| formula | case | theory | remark | result |
|---|---|---|---|---|
| non-crystalline InGaZnO₄ formed by cooling at 270 kelvin per picosecond | Ga atom (bonded to 4 O; 3.73 Å from the defect) at an O vacancy holding two H (charge +2; as one H on metal and a hydroxyl; the missing O was bonded to 2 In and 2 Ga; nearest metals Ga at 1.8 Å, In at 2.0 Å, Ga at 2.4 Å, In at 2.6 Å and In at 3.7 Å) | HSE06 on r2SCAN geometries | such values missed their lab check; a learned potential made the glass | quadrupole coupling C_Q of ⁷¹Ga 18.3 MHz |
| amorphous oxide of In and Ga in the atomic ratio 1:2 | Ga atom (bonded to 5 O; to 6 O without the defect; 2.16 Å from the defect) at an O vacancy holding one H (charge -1; as H on metal; the missing O was bonded to 4 Ga; nearest metals Ga at 1.7 Å, Ga at 2.0 Å, Ga at 2.2 Å, Ga at 2.2 Å and Ga at 3.3 Å) | DFT (r2SCAN) | such values missed their lab check; a learned potential made the glass; it may ionize in a larger cell; metals trap two of the electrons, and in HSE06 such forms are almost never as stable as charge +1 | quadrupole coupling C_Q of ⁷¹Ga -18.5 MHz; field-gradient asymmetry η 0.57 |
| amorphous oxide of In and Ga in the atomic ratio 1:1 | Ga atom (bonded to 4 O; 3.51 Å from the defect) at an O vacancy holding one H (charge -1; as H on metal; the missing O was bonded to 2 In and 1 Ga; nearest metals Ga at 1.7 Å, In at 2.3 Å, In at 2.4 Å, Ga at 3.1 Å and In at 3.2 Å) | LAK on r2SCAN geometries | such values missed their lab check; a learned potential made the glass; metals trap two of the electrons, and in HSE06 such forms are almost never as stable as charge +1 | quadrupole coupling C_Q of ⁷¹Ga -19.3 MHz |
| amorphous In-Ga-Zn oxide (In:Ga:Zn = 2:1:1) | Ga atom (bonded to 4 O; 2.72 Å from the defect) at an O vacancy holding one H (charge -1; as H on metal; the missing O was bonded to 1 In and 2 Ga; nearest metals Ga at 1.9 Å, In at 2.0 Å, Ga at 2.7 Å, Zn at 3.1 Å and Zn at 3.3 Å) | DFT (r2SCAN) | such values missed their lab check; a learned potential made the glass; it may ionize in a larger cell; metals trap two of the electrons, and in HSE06 such forms are almost never as stable as charge +1 | quadrupole coupling C_Q of ⁷¹Ga -19.4 MHz; field-gradient asymmetry η 0.61 |
| amorphous oxide of Ga and Zn in the atomic ratio 5:1 | Ga atom (bonded to 4 O; 3.87 Å from the defect) (the lower in coupling of 2 such) at an O vacancy holding one H (charge -1; as H on metal; the missing O was bonded to 3 Ga; nearest metals Ga at 1.6 Å, Ga at 1.8 Å, Ga at 2.1 Å, Ga at 3.4 Å and Ga at 3.4 Å) | DFT (r2SCAN) | such values missed their lab check; a learned potential made the glass; metals trap two of the electrons, and in HSE06 such forms are almost never as stable as charge +1 | quadrupole coupling C_Q of ⁷¹Ga 8.0 MHz; field-gradient asymmetry η 0.77 |
| amorphous In-Ga-Zn oxide (In:Ga:Zn = 2:1:2) | Ga atom (bonded to 5 O at 1.88 to 2.04 Å), defect-free, quenched sample 1 | DFT (r2SCAN) | such values missed their lab check; a learned potential made the glass | quadrupole coupling C_Q of ⁷¹Ga 13.6 MHz; field-gradient asymmetry η 0.42 |
| amorphous Ga₂O₃ (a-Ga₂O₃) | Ga atom (bonded to 4 O; 2.32 Å from the defect) at interstitial H (charge +1; as a hydroxyl; nearest metals Ga at 2.2 Å, Ga at 2.3 Å, Ga at 2.6 Å, Ga at 2.9 Å and Ga at 2.9 Å) | LAK on r2SCAN geometries | such values missed their lab check; a learned potential made the glass; includes a lasting rearrangement of the glass | quadrupole coupling C_Q of ⁷¹Ga -21.7 MHz |
| amorphous indium gallium zinc oxide with an atomic ratio of In:Ga:Zn = 10:1:1 | Ga atom (bonded to 5 O; 3.50 Å from the defect) at interstitial H (charge +1; as a hydroxyl; nearest metals In at 2.5 Å, In at 2.6 Å, In at 2.7 Å, In at 2.9 Å and In at 3.1 Å) | LAK on r2SCAN geometries | such values missed their lab check; a learned potential made the glass; includes a lasting rearrangement of the glass | quadrupole coupling C_Q of ⁷¹Ga 7.2 MHz |
| amorphous indium gallium zinc oxide with an atomic ratio of In:Ga:Zn = 1:3:6 | Ga atom (bonded to 5 O at 1.86 to 2.03 Å), defect-free quenched configuration #2 | DFT (r2SCAN) | such values missed their lab check; a learned potential made the glass | quadrupole coupling C_Q of ⁷¹Ga -13.2 MHz; field-gradient asymmetry η 0.72 |
| amorphous indium gallium zinc oxide with an atomic ratio of In:Ga:Zn = 1:3:2 | Ga atom (bonded to 4 O; 3.84 Å from the defect) at an O vacancy (charge +2; the missing O was bonded to 2 Ga and 1 Zn; nearest metals Ga at 2.3 Å, Zn at 2.7 Å, Ga at 3.2 Å, Ga at 3.4 Å and Zn at 3.5 Å) | HSE06 on r2SCAN geometries | such values missed their lab check; a learned potential made the glass | quadrupole coupling C_Q of ⁷¹Ga -14.7 MHz |
| amorphous indium gallium zinc oxide with an atomic ratio of In:Ga:Zn = 2:1:3 | Ga atom (bonded to 5 O; to 4 O without the defect; 3.46 Å from the defect) at interstitial H (charge -1; as a hydroxyl; nearest metals Zn at 2.4 Å, Zn at 2.5 Å, In at 2.6 Å, In at 2.6 Å and In at 2.7 Å) | HSE06 on r2SCAN geometries | such values missed their lab check; a learned potential made the glass; metals trap two of the electrons, and in HSE06 such forms are almost never as stable as charge +1; includes a lasting rearrangement of the glass | quadrupole coupling C_Q of ⁷¹Ga 12.9 MHz |
| amorphous indium gallium zinc oxide with an atomic ratio of In:Ga:Zn = 1:4:1 | Ga atom (bonded to 4 O; 3.26 Å from the defect) at an O vacancy holding one H (charge +1; as H on metal; the missing O was bonded to 3 Ga; nearest metals Ga at 1.8 Å, Ga at 2.0 Å, Ga at 2.1 Å, Ga at 2.8 Å and Ga at 3.4 Å) | LAK on r2SCAN geometries | such values missed their lab check; a learned potential made the glass | quadrupole coupling C_Q of ⁷¹Ga -13.5 MHz |
| amorphous oxide of Ga and Zn in the atomic ratio 1:1 | Ga atom (bonded to 5 O; to 4 O without the defect; 3.78 Å from the defect) at an O vacancy (charge 0; the missing O was bonded to 1 Ga and 3 Zn; nearest metals Zn at 1.5 Å, Ga at 1.7 Å, Zn at 1.8 Å, Zn at 2.5 Å and Ga at 3.3 Å) | LAK on r2SCAN geometries | such values missed their lab check; a learned potential made the glass | quadrupole coupling C_Q of ⁷¹Ga -26.6 MHz |
| amorphous indium gallium zinc oxide with an atomic ratio of In:Ga:Zn = 3:1:1 | Ga atom (bonded to 4 O at 1.80 to 1.94 Å), defect-free quenched configuration #2 | HSE06 on r2SCAN geometries | such values missed their lab check; a learned potential made the glass | quadrupole coupling C_Q of ⁷¹Ga 25.6 MHz |
| amorphous indium gallium zinc oxide with an atomic ratio of In:Ga:Zn = 2:2:1 | Ga atom (bonded to 4 O at 1.83 to 1.93 Å), defect-free quenched configuration #1 | LAK on r2SCAN geometries | such values missed their lab check; a learned potential made the glass | quadrupole coupling C_Q of ⁷¹Ga 19.8 MHz |
| amorphous indium gallium zinc oxide with an atomic ratio of In:Ga:Zn = 3:2:1 | Ga atom (bonded to 4 O; 3.71 Å from the defect) at an O vacancy (charge 0; the missing O was bonded to 3 In and 1 Ga; nearest metals Ga at 1.4 Å, In at 1.8 Å, In at 2.3 Å, In at 2.9 Å and Ga at 3.7 Å) | LAK on r2SCAN geometries | such values missed their lab check; a learned potential made the glass; the structure isn't a minimum in HSE06 | quadrupole coupling C_Q of ⁷¹Ga -21.3 MHz |